Simulation summary

isolated CO molecule on unsupported graphene with a V6 pore (one hexagon removed) lined by 6 O atoms in place of C, transition-state structure for through-plane transport by r2SCAN+rVV10 (remark: within the noise) -> imag. freq. along the path (fixed sheet) 77 cm-1
one Ne atom on free-standing pristine monolayer 1T-PtSe2, at the transition state for passing through by r2SCAN+rVV10 (remark: bonds of the sheet break open; within the noise) -> imag. freq. along the path (fixed sheet) 59 cm-1
one Kr atom on suspended graphene with a hexagonal hexavacancy whose 6 edge carbons are substituted with O, transition-state structure for through-plane transport by r2SCAN+rVV10 (remark: within the noise) -> imag. freq. along the path (fixed sheet) 52 cm-1
He/1H-WS2 (one He atom, free-standing monolayer, one top-side V_S), transition-state structure for through-plane transport by r2SCAN+rVV10 (remark: within the noise) -> imag. freq. along the path (fixed sheet) 72 cm-1
complex of one HCl molecule with a free-standing hexagonal BN monolayer whose pore (one missing six-atom ring) is lined by 6 H atoms, one per rim atom, transition-state structure for through-plane transport by r2SCAN+rVV10 (remark: within the noise) -> imag. freq. along the path (fixed sheet) 78 cm-1
single Xe atom on freestanding pristine hexagonal 2L-SiO2, transition-state structure for through-plane transport by r2SCAN+rVV10 (remark: within the noise) -> imag. freq. along the path (fixed sheet) 72 cm-1